Simulation summary

Formula & System & Theory & Remark & Zr 3d5/2 core-level binding energy (CLBE, from the surface's pre-adsorption vacuum level, aligned to one measured peak) [eV] \\
\hline
bare monoclinic ZrO2(-111) & surface Zr atom (bonded to 6 O, and to C of the adsorbate; 0.7 Å below the adsorbate-free surface's top heavy atom; one of 2 alike) beside the adsorbed product of the step ZnEt* → Zn* + Et* (earlier: ZnEt2 dissociates at its bond to Et), coverage 0.75 per nm² & PBEsol ΔSCF on r2SCAN+rVV10 geometries & its lab check passed, but had no case like this; its calibration, in a metal, may not carry over; the product may have lower forms; less sure for a transition metal in a compound & 186.04 \\